Compound; Symmetry; System; Method; Remark; Defect formation energy [eV]
MoSTe; P-6m2; neutral V_S, 54-atom cell, μ_i = μ_i(pure element); r2SCAN; doubtful: it includes the strain energy of another functional's geometry; 3.34
TiPt6Ga; P4/mmm; neutral Pt vacancy (next to 8 Pt and 4 Ti), 32-atom cell, from the pure elements; r2SCAN; doubtful; 1.78
SrPbTeO6; P312; neutral Te_i, 27-atom cell, μ_i = μ_i(pure element); LAK; doubtful: it includes the strain energy of another functional's geometry; 2.29
Sc4BiSb2; I-42d; neutral V_Sc, 28-atom cell, μ_i = μ_i(pure element); LDA; doubtful: it includes the strain energy of another functional's geometry; 1.53